First-principles data

Compound  Case  Theory  Remark  ⁶⁷Zn Fermi contact parameter a [MHz]  b(⁶⁷Zn) (hyperfine convention A∥ = a + 2b) [MHz]
zinc monoxide  N-N pair (N_O–N_O), charge -1, spin 1/2, about Cs symmetry, nucleus: Zn with 1 N at 1.93 Å and 3 O at 2.00 to 2.02 Å, 1.93 Å from the atom with the most spin  r2SCAN on HSE06 geometries  the isotropic part lacks core polarization  -16.6  1.60